* bare Cu(100), ordered monolayer of the carboxylic acid C3H6O2 (R-COOH → RCOO* + ½ H2, R = ethyl), 3.94 molecules per nm², 1 per cell: rev-vdW-DF2 (remark: not checked against measurements) grafting energy per molecule from the vapour onto the ungrafted surface (favourable when negative) -1.02 eV, reaction energy per unit area relative to the uncoated surface and gas-phase molecules (negative = favorable) -4.0 eV/nm², φ (uncoated substrate) 4.81 eV
* bare monoclinic WO3(001), ordered monolayer of the phosphonic acid C2H7O3P (R-PO(OH)2 → RPO3H* + H*, R = ethyl, H* on a surface anion), 3.69 molecules per nm², 2 per cell: r²SCAN+rVV10 on rev-vdW-DF2 geometries (remark: not checked against measurements; protons moved, so the layer isn't quite the equation's product) grafting energy per molecule from the vapour onto the ungrafted surface (favourable when negative) -2.25 eV
* bare Au(111), ordered monolayer of the alkyne C20H38 (R-C≡CH → RCC* + ½ H2, R = octadecyl), 3.92 molecules per nm², 2 per cell: rev-vdW-DF2 (remark: not checked against measurements; without the herringbone reconstruction) grafting energy per molecule from the vapour onto the ungrafted surface (favourable when negative) -1.26 eV, reaction energy per unit area relative to the uncoated surface and gas-phase molecules (negative = favorable) -4.9 eV/nm², φ (uncoated substrate) 5.49 eV
* clean monoclinic HfO2(001), ordered monolayer of the phosphonic acid C12H27O3P (R-PO(OH)2 → RPO3H* + H*, R = dodecyl, H* on a surface anion), surface density 3.79 molecules per nm², 1 in each cell: r²SCAN+rVV10 on rev-vdW-DF2 geometries (remark: not checked against measurements; includes a rearrangement of the surface) grafting energy per molecule from the vapour onto the ungrafted surface (favourable when negative) -4.75 eV
* clean Ru(0001), ordered monolayer of the phosphonic acid C4H11O3P (R-PO(OH)2 → RPO3* + H2, R = butyl), surface density 3.17 molecules per nm², 1 in each cell: BEEF-vdW on rev-vdW-DF2 geometries (remark: not checked against measurements) grafting energy per molecule from the vapour onto the ungrafted surface (favourable when negative) -1.63 eV, φ (uncoated substrate) 5.23 eV
* Si(111), with one H on each top Si atom, ordered monolayer of the alkene C13H26 (Si-H* + R-CH=CH2 → Si-CH2CH2R*, R = undecyl), 3.91 molecules per nm², 2 per cell: rev-vdW-DF2 (remark: not checked against measurements) grafting energy per molecule from the vapour onto the ungrafted surface (favourable when negative) -2.25 eV, reaction energy per unit area relative to the uncoated surface and gas-phase molecules (negative = favorable) -8.8 eV/nm²
* pristine TiN(100), ordered monolayer of the phosphonic acid C8H19O3P (R-PO(OH)2 → RPO3H* + ½ H2, R = octyl), surface density 3.2 molecules per nm², 2 in each cell: r²SCAN+rVV10 on rev-vdW-DF2 geometries (remark: not checked against measurements) grafting energy per molecule from the vapour onto the ungrafted surface (favourable when negative) -3.91 eV, φ (uncoated substrate) 2.79 eV
* pristine Cu2O(111), ordered monolayer of the carboxylic acid C13H10O2 (R-COOH → RCOO* + H*, R = biphenyl-4-yl, H* on a surface anion), surface density 3.23 molecules per nm², 1 in each cell: rev-vdW-DF2 (remark: not checked against measurements; a non-stoichiometric surface may be more stable; protons moved, so the layer isn't quite the equation's product; includes a rearrangement of the surface) grafting energy per molecule from the vapour onto the ungrafted surface (favourable when negative) -2.14 eV, reaction energy per unit area relative to the uncoated surface and gas-phase molecules (negative = favorable) -6.9 eV/nm²
* clean W(110), ordered monolayer of the phosphonic acid C11H25O3P (R-PO(OH)2 → RPO3H* + ½ H2, R = undecyl), surface density 3.54 molecules per nm², 1 in each cell: rev-vdW-DF2 (remark: not checked against measurements) grafting energy per molecule from the vapour onto the ungrafted surface (favourable when negative) -3.50 eV, reaction energy per unit area relative to the uncoated surface and gas-phase molecules (negative = favorable) -12.4 eV/nm², φ (uncoated substrate) 5.06 eV
* bare (101) surface of anatase TiO2, ordered monolayer of the thiol C2H6S (R-SH → RS* + H*, R = ethyl, H* on a surface anion), surface density 2.58 molecules per nm², 1 in each cell: rev-vdW-DF2 (remark: not checked against measurements; protons moved, so the layer isn't quite the equation's product) grafting energy per molecule from the vapour onto the ungrafted surface (favourable when negative) -0.93 eV, reaction energy per unit area relative to the uncoated surface and gas-phase molecules (negative = favorable) -2.4 eV/nm²
* bare α-Al2O3(0001), ordered monolayer of the carboxylic acid C11H5F17O2 (R-COOH → RCOO* + H*, R = 1H,1H,2H,2H-perfluorodecyl, H* on a surface anion), 2.04 molecules per nm², 2 per cell: optB88-vdW on rev-vdW-DF2 geometries (remark: not checked against measurements; a surface atom has sunk, which raises the work function, and another form may be as low) grafting energy per molecule from the vapour onto the ungrafted surface (favourable when negative) -3.71 eV
* clean Ta(110), ordered monolayer of the phosphonic acid C4H11O3P (R-PO(OH)2 → RPO3H* + ½ H2, R = butyl), surface density 4.35 molecules per nm², 1 in each cell: BEEF-vdW on rev-vdW-DF2 geometries (remark: not checked against measurements) grafting energy per molecule from the vapour onto the ungrafted surface (favourable when negative) -2.94 eV, φ (uncoated substrate) 5.01 eV
* clean Co(0001), ordered monolayer of the amine C18H39N (R-NH2 → RNH2*, R = octadecyl), surface density 4.76 molecules per nm², 1 in each cell: r²SCAN+rVV10 on rev-vdW-DF2 geometries (remark: not checked against measurements) grafting energy per molecule from the vapour onto the ungrafted surface (favourable when negative) -2.26 eV, φ (uncoated substrate) 5.12 eV
* clean Mo(110), ordered monolayer of the thiol C11H24S (R-SH → RS* + ½ H2, R = undecyl), surface density 4.09 molecules per nm², 2 in each cell: BEEF-vdW on rev-vdW-DF2 geometries (remark: not checked against measurements) grafting energy per molecule from the vapour onto the ungrafted surface (favourable when negative) -2.87 eV, φ (uncoated substrate) 4.80 eV
* clean monoclinic ZrO2(-111), ordered monolayer of the thiol C11H24S (R-SH → RS* + H*, R = undecyl, H* on a surface anion), surface density 4.51 molecules per nm², 2 in each cell: optB88-vdW on rev-vdW-DF2 geometries (remark: not checked against measurements; protons moved, so the layer isn't quite the equation's product) grafting energy per molecule from the vapour onto the ungrafted surface (favourable when negative) -2.38 eV